Simulation summary

Sr2LaRuO6 [R-3] | MACE-MPA-0 (machine-learned potential) (remark: not the ground state) | polycrystalline shear modulus in the Voigt-Reuss-Hill approximation 35.24 GPa | E_VRH 95.93 GPa | elastic stiffness constant C11 197.9 GPa | elastic stiffness constant C12 97.96 GPa | elastic stiffness constant C13 73.98 GPa | elastic stiffness constant C33 160.0 GPa
FrAsN2 [Fd-3m] | LDA+SOC | polycrystalline shear modulus in the Voigt-Reuss-Hill approximation 78.66 GPa | E_VRH 194.1 GPa | elastic stiffness constant C11 179.8 GPa | elastic stiffness constant C12 92.62 GPa | elastic stiffness constant C44 116.7 GPa | νH 0.234
tetragonal Nb2Mo3 [I4/mmm] | SevenNet-0 (machine-learned potential) | polycrystalline shear modulus in the Voigt-Reuss-Hill approximation 36.19 GPa | E_VRH 103.1 GPa | elastic stiffness constant C11 282.9 GPa | elastic stiffness constant C12 211.9 GPa | elastic stiffness constant C13 195.8 GPa | elastic stiffness constant C33 268.8 GPa
monoclinic Sr4Mg4Si3Ge [Pm] | PBEsol | polycrystalline shear modulus in the Voigt-Reuss-Hill approximation 34.98 GPa | E_VRH 83.72 GPa | ω_max(Γ) of the simulation cell 271.5 cm^-1 | mixing enthalpy with respect to Pnma SrMgSi and Pnma SrMgGe 0.077 meV atom⁻¹ | νH 0.197 | polycrystalline longitudinal sound velocity 5.236 km/s
rhombohedral Hg5Se3Te2 [R3m] | PBEsol | polycrystalline shear modulus in the Voigt-Reuss-Hill approximation 13.71 GPa | E_VRH 37.47 GPa | elastic stiffness constant C11 69.69 GPa | elastic stiffness constant C12 37.09 GPa | elastic stiffness constant C13 32.86 GPa | elastic stiffness constant C33 75.94 GPa
Hg2Zn4S3Te3 [P3m1] | PBEsol | polycrystalline shear modulus in the Voigt-Reuss-Hill approximation 18.67 GPa | E_VRH 50.29 GPa | elastic stiffness constant C11 80.52 GPa | elastic stiffness constant C12 41.74 GPa | elastic stiffness constant C13 36.48 GPa | elastic stiffness constant C33 104.8 GPa
cubic RhPS [P2_13] | PBEsol | polycrystalline shear modulus in the Voigt-Reuss-Hill approximation 114.3 GPa | E_VRH 284.5 GPa | elastic stiffness constant C11 398.4 GPa | elastic stiffness constant C12 78.88 GPa | elastic stiffness constant C44 91.16 GPa
monoclinic PtNiO4 [C2/m] | rVV10 | polycrystalline shear modulus in the Voigt-Reuss-Hill approximation 48.55 GPa | E_VRH 121.9 GPa | νH 0.255